Compound	System	Theory	Remark	Transition-state energy referenced to the reactants at infinite separation [eV]
amorphous SiO2 with a methylated surface, used as a model of SiOCH, having 2.8 Si-CH3 and 1.4 OH per square nanometer	reaction [C2H3O2]* + Ru(C6H6)(chd) → [C2H3O2]Ru(C6H6)* + chd (Ru(C6H6)(chd) = (benzene)(1,3-cyclohexadiene)ruthenium) at a full inhibitor layer of acetic acid (bound by AcOH + OH* → C2H3O2* + H2O; 0.7 per nm²), 1.45 nm² supercell	HSE06-D3(BJ)//r2SCAN+rVV10	not checked against measurements; from a constrained structure, not a true saddle; one patch of a glass that a learned potential made; the products lie above the transition state; the slab may have a lower form	2.59